First-principles data

r2SCAN predicts that Au2LaMgZn2 [No. 164] has a N(E_F) including spin-orbit coupling of 0.58 per eV per atom.
r2SCAN+rVV10 gives C13H11N3O3 [No. 7] an occupation n_2p per N atom of 2.7 and an occupied N 2p band center relative to the valence band maximum of -6.29 eV.
r2SCAN gives AsNb2Pd8 [No. 71] a size of the As NMR quadrupolar coupling C_Q of 96.4 MHz and a highest ν_NQR(As) of 49.2 MHz.
r2SCAN predicts that Sc3Ag4Al2 [C2/m] has a reflectance (λ = 450 nm) of 47 %, a reflectance (λ = 550 nm) of 52 %, a reflectance (λ = 633 nm) of 57 % and a reflectance (λ = 650 nm) of 58 %.
r2SCAN gives YZr9O20 [P1] an inverse volume compressibility of 153 GPa.
r2SCAN+rVV10 shifted to the HSE06 gap predicts that Ag3F8Ta [No. 21] has an absorption threshold for vertical transitions at α = 1 μm⁻¹ of 3.52 eV, a calculated absorption edge offset above E_g of 0.12 eV, an absorption threshold for vertical transitions at α = 10 μm⁻¹ of 5.27 eV, an absorption coefficient at 589 nm from direct transitions of 0.00 per μm and a photovoltaic efficiency limit of a 0.5 μm film from direct optical transitions of 1.2 %.
HSE06 predicts that Cs2KO4Ru [No. 82] has a calculated band-gap energy of 2.37 eV.
HSE06 predicts that CLa6O5 [No. 12] has a calculated band-gap energy of 0.00 eV.